crystal & space group & system & method & remark & result \\
\hline
charge-compensated Ca-doped tetragonal HfO$_2$ (P42/nmc) with Ca on 6.25% of cation sites and vacancies on 3.12% of O sites & - & on a (001) polar-phase template at +2% epitaxial strain, in its own energetically favored orientation, one Hf$_{30}$Ca$_2$O$_{62}$ quasirandom configuration & PBEsol & not checked against measurements; the tetragonal cell is distorted, and is tetragonal only on average & average ion-clamped dielectric constant ε$_∞$ 4.96 \\
a-InGaZnO (In:Ga:Zn = 1:1:2) & - & In atom (bonded to 5 O; 1.83 Å from the defect) at an O vacancy (charge 0; the missing O was bonded to 1 In, 1 Ga and 2 Zn; nearest metals Ga at 1.7 Å, Zn at 1.7 Å, In at 1.8 Å, Zn at 2.3 Å and In at 3.4 Å) & r2SCAN & not checked against measurements; a learned potential made the glass; with the core hole its sign may differ & initial-state contribution to the In 1s binding energy shift from the average over In atoms in the defect-free film 0.28 eV; initial-state In 1s core-level shift (CLS) from the same atom's binding energy in the pristine structure 0.21 eV \\
Ge(100)-(2×1), with one H on each dimer atom & - & - & r2SCAN+rVV10 & a thin slab's edges, which may be those of its other face & valence band edge position vs. vacuum -4.90 eV; E$_{CBM}$ − E$_{vac}$ -3.59 eV \\
the reaction CHCHCHCHCC* → CCHCHCHCC* + H* on Cu(111) & - & - & harmonic transition-state theory on RPBE//rev-vdW-DF2 & - & base-10 logarithm of the forward reaction rate constant in s⁻¹ at 200 °C 6.0; base-10 logarithm of the forward reaction rate constant in s⁻¹ at 300 °C 7.2; base-10 logarithm of the forward reaction rate constant in s⁻¹ at 400 °C 8.1; log10 of the reverse rate coefficient in s⁻¹ per surface site at 300 °C, for unit coverages of the reacting species 7.4 \\
the reaction Mo(N(CH3)2)4* + H* → Mo(N(CH3)2)3* + HN(CH3)2* on Si-terminated Mo3Si(110) & - & - & harmonic transition-state theory on RPBE//rev-vdW-DF2 & the program warned about an electronic state; only an estimate, as no saddle converged & log10 of the reverse rate coefficient in s⁻¹ per surface site at 300 °C, for unit coverages of the reacting species -11.0 \\
α-cristobalite SiO$_2$(101) with 4.9 × 10¹⁴ F atoms/cm² & - & recoil ejection of O from the surface, O recoil perpendicular to and away from the surface, site 1.42 Å below the outermost atom, 2 O–Si surface bonds, cell area 1.63 nm², 0 K & r2SCAN molecular dynamics & not checked against measurements; from the kinematics of one elastic head-on hit from behind, so not a sputtering threshold & minimum He ion energy needed to transfer the threshold recoil energy 18.1 eV; minimum Ne ion energy needed to transfer the threshold recoil energy 11.8 eV; minimum Ar ion energy needed to transfer the threshold recoil energy 14.2 eV; minimum Kr ion energy needed to transfer the threshold recoil energy 21.6 eV; minimum Xe ion energy needed to transfer the threshold recoil energy 30.0 eV; knock-on threshold (incident electron energy) 78.6 keV \\
InF$_3$ in its bulk form & R-3c & etch reaction InF3(s) + 3 H2(g) → InH3(g) + 3 HF(g) & RPBE//r2SCAN+rVV10 & only r2SCAN+rVV10 has a lab check's verdict & overall energy of reaction per atom etched 3.10 eV \\
Hf2Ni & I4/mcm & r2SCAN structure & LAK & - & a-axis ρ₀λ figure of merit in the constant-mean-free-path approximation 38.6 ×10⁻¹⁶ Ω m²; (ρ₀λ)_c, constant mean free path 24.5 ×10⁻¹⁶ Ω m²; ρ×λ figure of merit (constant mean free path, from the isotropic average of the conductivity tensor) 32.4 ×10⁻¹⁶ Ω m² \\
cyclo[CCCH2CH2CHCCH2CH] adsorbed on Ir(211) & - & - & rev-vdW-DF2 & this method missed its lab check & E$_f$ (vs. CH$_4$(g), H$_2$(g)) 6.05 eV \\
bare TiN(100) slab & - & reaction Ru(tmm)(CO)3 → Ru(tmm)(CO)2* + CO* (Ru(tmm)(CO)3 = tricarbonyl(trimethylenemethane)ruthenium) at a full inhibitor layer of butanal (bound by butanal → C4H7O* + ½ H2; 5.6 per nm²), less one molecule per cell,, surface cell area 1.78 nm² & r2SCAN+rVV10 & - & transition-state Bader charge of the reacting Ti atom 1.85 e; transition-state Bader charge of the reacting Ru atom 0.77 e; transition-state Bader charge of the reacting C atom 0.73 e \\
low-density amorphous InGaZnO$_4$ (5.53 g/cm³) & - & Ga atom (with a share of the trapped electrons; neighbours O at 1.85, 1.87 and 1.90 Å; nearest metal In at 2.65 Å; 1.79 Å from the defect) at an O vacancy (charge 0; the missing O was bonded to 3 In and 1 Ga; nearest metals In at 1.7 Å, Ga at 1.8 Å, In at 2.4 Å, In at 2.6 Å and Zn at 3.3 Å) & LAK ΔSCF on r2SCAN geometries & not checked against measurements; a learned potential made the glass & Ga 2p chemical shift in binding energy, referenced to the average of all Ga sites in the defect-free film -0.69 eV \\
wurtzite-type Zn$_{0.67}$Mg$_{0.33}$O substituted with sodium on 4.17% of the cation sites and compensating oxygen vacancies on 2.08% of the oxygen sites & - & σ = 0, monodomain, single SQS configuration, Zn$_{30}$Mg$_{16}$Na$_2$O$_{47}$ & r2SCAN & the same calculation in r2SCAN+rVV10 missed its lab check & piezoelectric coefficient d$_{33}$ 17.0 pm/V; piezoelectric coefficient d$_{31}$ -7.4 pm/V; piezoelectric coefficient d$_{15}$ -10.7 pm/V; film piezoelectric modulus d33,f under substrate clamping, along c 8.65 pm/V \\
pristine Pt(111) & - & ethanol adsorbed, surface cell area 1.07 nm² & optB88-vdW//r2SCAN+rVV10 & not checked against measurements; its electronic state is in doubt & molecular adsorption energy (negative if bound) -0.70 eV \\
hexagonal wurtzite Al$_{0.67}$Sc$_{0.33}$N(0001) slab between the Rh-terminated (001) surfaces of two RhAl electrodes shorted together & - & 8 cation planes thick, ordered alloy with zigzag chains of the rarer cation, CsCl-type RhAl strained to fit the film, abrupt single-domain model, planes counted from the interface that the polarization points away from & r2SCAN+rVV10 & not checked against measurements; the electrode is strained by up to 5.3% & layer-resolved out-of-plane cation–anion polar shift (cation layer 7) 0.46 angstrom; layer-resolved out-of-plane cation–anion polar shift (cation layer 8) 0.50 angstrom \\
Ce-doped polar orthorhombic ZrO$_2$ (Pca2₁) with Ce on 3.12% of cation sites & - & stress-free boundary conditions, one quasirandom Zr$_{31}$CeO$_{64}$ simulation cell, whole-cell polarization switching that swaps polar and spacer layers & LDA & the same calculation in r2SCAN+rVV10 missed its lab check; real films switch at far lower fields & intrinsic switching field from the maximum slope of the energy path, forward 9.9 MV/cm; backward intrinsic coercive field (maximum-slope estimate from the switching path) 9.4 MV/cm \\
wz-GaN:Mg,Zr with 12.5% Mg and 12.5% Zr as percentages of all cation sites & - & zero pressure, one Ga$_{36}$Mg$_6$Zr$_6$N$_{48}$ SQS & LDA & the same calculation in r2SCAN+rVV10 missed its lab check & ε$_∞$,⊥ 6.05; optical dielectric constant along the c-axis 6.30 \\
hexagonal Laves phase WBe$_2$ & - & r2SCAN-relaxed structure & r2SCAN + Boltzmann transport with a constant mean free path & this method missed its lab check; the mean Hall coefficient's sign depends on the scattering that is assumed & initial slope dρ_H/dB of the ordinary Hall resistivity for B ∥ a at 295 K (negative if electron-like) 3.58 ×10⁻¹⁰ m³/C; ordinary part of the weak-field Hall coefficient at 295 K for H//c (R$_H$ < 0 if electron-like) 5.03 ×10⁻¹⁰ m³/C; direction-averaged ordinary low-field Hall coefficient R$_H$ at 295 K (negative for electrons) 4.07 ×10⁻¹⁰ m³/C \\
Ti_Mo at the (112)[1$\bar{1}$0] symmetric tilt grain boundary in C11b MoSi$_2$ & - & 0.82 nm² per solute atom & PBEsol & not checked against measurements & E$_{seg}$ at the most stable segregation site, relative to a substitutional site in bulk MoSi$_2$ (negative if bound) -0.86 eV \\
InAs (F-43m) with 6.25% of the As atoms replaced by Si (1.1×10²¹ cm⁻³) & - & periodically arranged neutral impurities, cell dimensions from r2SCAN+rVV10 for the undoped crystal, no spin-orbit interaction & TASK on r2SCAN geometries & not checked against measurements & ratio of free-hole concentration to dopant concentration 1 \\
a-InGaZnO (In:Ga:Zn = 4:1:1) & - & In atom (neighbours O at 2.11, 2.15, 2.17, 2.21 and 2.27 Å; nearest metal Ga at 3.29 Å; 2.17 Å from the defect) at an O vacancy (charge +2; the missing O was bonded to 3 In and 1 Ga; nearest metals In at 2.2 Å, Ga at 2.2 Å, In at 2.4 Å, In at 2.7 Å and Zn at 3.0 Å) & r2SCAN & not checked against measurements; a learned potential made the glass; includes a lasting rearrangement of the glass; without the cell's charged background, about 0.2 eV higher per unit of positive charge; with the core hole its sign may differ & initial-state contribution to the In 1s binding energy shift from the average over In atoms in the defect-free film 0.90 eV; initial-state In 1s core-level shift (CLS) from the same atom's binding energy in the pristine structure 0.52 eV \\
the gas-phase dissociative ionization e⁻ + Al(CH2tBu)Cl2 → Al(CH2tBu)Cl + Cl⁺ + 2 e⁻ & - & - & B2GP-PLYP-D3(BJ)//ωB97X-D3(BJ) & not checked against measurements & thermodynamic threshold energy at 0 K 17.91 eV \\
Ni$_5$Al$_3$ & No. 65 & with b the longer of the a and b axes & PBEsol & not checked against measurements & (ħω_p,a)² 19.7 eV²; square of the intraband plasma energy along the b axis 12.1 eV²; (ħω_p,c)² 18.2 eV² \\
gas-phase dissociative ionization e⁻ + GaH2(NMe2) → GaH(NMe2)⁺ + H + 2 e⁻ & - & - & CCSD(T)//ωB97X-D3(BJ) & not checked against measurements & thermodynamic threshold energy at 0 K 10.08 eV \\
NaCl-type GaN with 33.3% Zn and 16.7% Ta substitution on the cation sublattice & - & zero pressure, one Ga$_{24}$Zn$_{16}$Ta$_8$N$_{48}$ SQS & r2SCAN+rVV10 & - & effective coordination number of N 5.6; mean bond distance of N to its bonded neighbours 2.128 angstrom \\